## Sr2Ca2Mg2Sb3As (Cm, No. 8)
HISS results
V/N: 30.8 A^3/atom

## ordered ZnSe0.5Te0.5 (P3m1, No. 156)
MACE-MPA-0 (machine-learned potential) results
elastic stiffness coefficient c44: 17.70 GPa
ν (Hill average): 0.310
polycrystalline longitudinal sound velocity: 3.815 km s⁻¹
aggregate shear-wave velocity V_S: 2.000 km s⁻¹
θ_D from elastic constants: 222.6 K

## Nb2BSb (P6_3/mmc, No. 194)
r2SCAN results
electron-phonon resistivity at 300 K: 27.4 μΩ·cm

## CaPbSe2 (R-3m, No. 166)
PET-OMat-S (machine-learned potential) results
lowest q = 0 optical phonon frequency ν_opt (minus sign if imaginary): 57.87 1/cm

## TiNbNi2Zn2 (P-3m1, No. 164), [1-100] axis strained uniaxially by +2%
PBEsol results
calculated bandgap: 0.00 eV

## monoclinic wolframite ScNbO4, (001)-plane biaxial strain: +1%
PBEsol results
lowest q = 0 optical phonon frequency ν_opt (minus sign if imaginary): 134.2 1/cm
direction-averaged optical dielectric constant: 5.454
n_∞ (orientational average): 2.335

## MgNaAgSnS4 (I-4), +2.4% uniaxial strain along [001], other dimensions held
r2SCAN results
strain energy per atom: 2.270 meV per atom
applied uniaxial stress (σ > 0 for tension): 1.212 GPa

## AgAl4 (I4/mmm, No. 139)
r2SCAN results
lowest q = 0 optical phonon frequency ν_opt (minus sign if imaginary): 67.24 1/cm